Compound  Symmetry  Case  Functional  Remark  Highest zone-center phonon [cm⁻¹]
MoAu5  Cmmm, no. 65  -  HSE06  not the ground state; without LO-TO splitting  166
TiCo4Al3  I4/mmm, no. 139  -  PBEsol  without LO-TO splitting  387
MgAg2SnSe4  I-42m, no. 121  biaxial ε∥ = +0.5%, (100) plane  PBEsol  without LO-TO splitting  274
Ti3Au  P4/mmm, no. 123  biaxial ε∥ = +1%, (001) plane  HSE12s  without LO-TO splitting  267